When an isolated neutral B–S atom pair (lowest-energy electronic solution found, head-on encounter, energy as ECM) is calculated with scalar-relativistic LDA (remark: not checked against measurements), the distance of closest approach (at 1000 eV) is 0.2824 Å and the distance of closest approach (at 3000 eV) is 0.156 Å.